Computed values

When a complex of a substitutional Al impurity at the Hf site and a substitutional Mg impurity at the Hf site in baddeleyite-type hafnium oxide is calculated with HSE06 hybrid DFT (remark: the host may rearrange around Al_Hf–Mg_Hf(-1)), the metastable (-/2-) double acceptor level above the valence band is 2.21 eV and the metastable (-/2-) double acceptor level below the conduction band is 3.48 eV.